* amorphous Si3N4 with 4.3 NH2 and 4.3 NH per nm², etch step (*N)SiF3 + HF(g) + HF(g) → *NH + HF(g) + SiF4(g) (HF breaking the last Si-N back bond, with a second HF as the proton's relay; once the site has reacted with 2 HF), at the Si that starts bonded to F at 1.57, F at 1.58, F at 1.59 and N at 1.68 Å, whose 1.68 Å bond breaks, 1.16 nm² cell: r2SCAN+rVV10 (remark: one patch of a glass that a learned potential made; one site of one small amorphous model; the reference surface relaxed to a lower form; the saddle covers only a later part of the step; the surface is metastable, as it has a lower form) zero-point correction to the transition-state energy (relative to the separated reactants) 0.14 eV
* Ga-doped MgZnO₂ (Pmc2₁), 6.25% Ga_Mg, 1.3×10²¹ cm⁻³, ordered alloy, periodic array of neutral dopants, at the undoped r2SCAN lattice, no spin-orbit coupling: LAK on r2SCAN geometries (remark: the same calculation in HSE06 missed its lab check) calculated change in the band gap (undoped host with as many electrons in jellium) -0.011 eV, rise of the absorption edge (undoped host with as many electrons in jellium) 1.085 eV, optical effective mass (undoped host with as many electrons in jellium) 0.504 m_e, unscreened plasma energy (undoped host with as many electrons in jellium) 1.90 eV
* alpha-quartz SiO₂, silicon-site tin complexed with lithium in an interstitial position, charge 0, spin 1/2, about C1 symmetry, nucleus: O with 1 Si at 1.59 Å and 1 Sn at 1.96 Å, 1.96 Å from the atom with the most spin: DD-PBE0 on HSE06 geometries isotropic ¹⁷O hyperfine coupling a -77.3 MHz, axial ¹⁷O hyperfine coupling b (A∥ = a + 2b) -16.7 MHz, quadrupole coupling eQVzz/h of ¹⁷O -4.40 MHz, net spin on the atom (in its Voronoi cell) 0.098 electrons
* Sr-doped antipolar orthorhombic Pbca Hf₀.₅Zr₀.₅O₂ with 3.12% Sr on the cation sites and 1.56% charge-compensating O vacancies on the O sites, clamped to the polar phase's (111) plane at +3% biaxial strain, in its own lowest orientation, one quasi-random Zr16Hf15SrO63 cell: r2SCAN+rVV10 (remark: not checked against measurements) shortest edge of the pseudocubic cell 5.108 Å, middle edge of the pseudocubic cell 5.147 Å, longest edge of the pseudocubic cell 5.319 Å
* surface-hydroxylated bixbyite-structured Y₂O₃(111) bearing 3.1 bridge-bonded OH per nm², O atom (in CHO2; bonded to C, and to 2 Y of the surface) of reacted HCOOH (split into CHO2 (on Y) and H (on O)), coverage 0.52 per nm²: PBEsol ΔSCF on r2SCAN+rVV10 geometries (remark: its lab check passed, but had no case like this; other products may be lower) core-level O 1s binding energy (from the vacuum level of the adsorbate-free surface, calibrated to one measured line) 536.14 eV, core-level O 1s binding-energy shift (relative to the substrate's own line) 2.99 eV
* C [Fd3̄m], substitutional beryllium atom complexed with a carbon self-interstitial, charge -1, spin 1/2, about C1 symmetry, nucleus: C with 2 C at 1.25 to 1.34 Å and 1 Be at 1.59 Å, part of the defect and with the most spin: r2SCAN on HSE06 geometries (remark: this charge is never the stable one) net spin on the atom (in its Voronoi cell) 0.641 electrons
* clean Ru(0001) surface, band of the C-O stretch of CO bonded to W (the higher in wavenumber of 2 such; one mode per cell) at the reacting site after the step W(CO)6 → W(CO)5* + CO*, 1.0 nm² cell: r2SCAN+rVV10 (remark: not checked against measurements; the product may have lower forms) infrared intensity (per cell, field normal to the surface) 700 km/mol
* interstitial C near the interface of SiO2 on 4H-SiC(1-100), 0.6 Å into the amorphous SiO2 from interface 2, bonded to 1 C + 1 O at charge +2, bonded to 1 C + 2 Si at charge -2, Fermi level at the VBM of 4H-SiC, against graphite: HISS (remark: one site in one model; not checked against measurements) formation energy (charge +2) 0.28 eV, formation energy (charge +1) 0.82 eV, formation energy (charge 0) 2.76 eV, formation energy (charge -1) 6.06 eV
* 3C-SiC [F-43m], Cr on Si's site, 3C polytype, charge 0, spin 1, about Td symmetry, nucleus: Si with 4 C at 1.89 Å, 5.34 Å from the atom with the most spin, mean of 12 alike: PBEsol on HSE06 geometries (remark: the isotropic part lacks core polarization) isotropic ²⁹Si hyperfine coupling a -0.64 MHz, axial ²⁹Si hyperfine coupling b (A∥ = a + 2b) -0.09 MHz
* InGaZnO4 [P2/m], Tc on Ga's site, Ga and Zn ordered in rows, charge +1, spin 3/2, about Cs symmetry, nucleus: In with 6 O at 2.13 to 2.23 Å, 3.66 Å from the atom with the most spin, mean of 2 alike: HSE06 (remark: the isotropic part lacks core polarization) isotropic ¹¹⁵In hyperfine coupling a 19.1 MHz, axial ¹¹⁵In hyperfine coupling b (A∥ = a + 2b) 1.32 MHz
* V_O with NH added, near the amorphous HfO₂/amorphous In₂O₃ interface, 0.6 Å into the amorphous In2O3 from interface 1: HSE06 (remark: one site in one model; shallow levels aren't counted; the passivant doesn't stay bonded at the defect; the defect moves or rebonds away from this site; includes a wider rearrangement of the stack; a more oxidized form may be more stable) stable charge with the Fermi level at the VBM of amorphous In2O3 6 e
* BN [F-43m], recoiling B atom, bonded to 4 N, 184-atom cell at 0 K, kicked about 3° off [111], 3° from pointing at a bonded neighbour, on a line that passes 0.1 Å from the N atom 1.6 Å ahead: r2SCAN molecular dynamics (remark: not checked against measurements) threshold displacement energy (for any lasting damage) 37.4 eV, threshold displacement energy (for a Frenkel pair, not necessarily of the struck atom) 37.4 eV
* gas-phase dissociative ionization e⁻ + W(CO)5(NMe3) → W(CO)5 + NMe3⁺ + 2 e⁻: ωB97M-V//ωB97X-D3(BJ) (remark: not checked against measurements) thermochemical threshold energy at 0 K 9.27 eV
* wurtzite AlN [P63mc], Be on Al's site next to Ti on Al's site, charge -1, spin 1/2, about Cs symmetry, nucleus: Al with 4 N at 1.85 to 1.92 Å, 3.07 Å from the atom with the most spin, mean of 2 alike: HSE06 (remark: the isotropic part lacks core polarization) principal ²⁷Al hyperfine value (smallest in size) 3.44 MHz, principal ²⁷Al hyperfine value (middle in size) 3.56 MHz, principal ²⁷Al hyperfine value (largest in size) 6.28 MHz
* thermal ALD of W on W(110) from W(CO)6, then O2, doses: 10 Pa for 2 s then 100 Pa for 10 s, with 5 s purges: a mean-field microkinetic model on rev-vdW-DF2 (worse than guessing on published processes) (remark: this model missed its lab check; the growth of metal is probably false, as such processes give oxides; the model has no sink for the precursor's carbon, so any that stays limits growth; saturation is unsure, as dense layers rebuild the surface; no growth of W, with solid W17O47 favoured; that may be false, as this functional puts deposition too far uphill) net W growth per cycle (100 °C) 0.11 atoms/nm²
* the gas-phase insertion Ti(CH3)2Cp2 + SiCl2 → Ti(SiCl2CH3)(CH3)Cp2: ωB97X-D3(BJ) Ti-C distance (reacting bond in the first reactant) 2.14 Å, Ti-C Mayer bond order (reacting bond in the first reactant) 1.11, Hirshfeld charge on the Ti in the first reactant 0.34 e